Relaxed structures from a DFT study of the gas-phase ligand exchange SiHCl(CH3)2 + Al(CH3)3 → SiH(CH3)3 + Al(CH3)2Cl

They can include metastable forms and fragments. Learned potentials proposed many of the starting structures.

The reactants' complex (1 Al, 5 C, 1 Cl, 16 H and 1 Si atoms, singlet), relaxed in ωB97X-D3(BJ):
24
pbc="F F F"
C -0.797 -2.916 0.015
H -0.766 -3.386 1.01
H -1.227 -3.641 -0.696
H 0.232 -2.688 -0.297
Si -1.829 -1.379 0.04
H -3.188 -1.643 0.57
C -1.892 -0.475 -1.573
H -2.439 0.475 -1.474
H -0.88 -0.255 -1.941
H -2.408 -1.099 -2.321
Cl -1.008 -0.088 1.492
Al 1.015 1.17 0.479
C 0.049 2.51 -0.588
H 0.717 3.366 -0.8
H -0.314 2.142 -1.562
H -0.817 2.922 -0.042
C 1.901 -0.331 -0.439
H 2.882 0.012 -0.816
H 1.358 -0.726 -1.315
H 2.109 -1.175 0.242
C 1.709 1.71 2.233
H 2.627 2.316 2.118
H 0.991 2.331 2.797
H 1.975 0.848 2.868
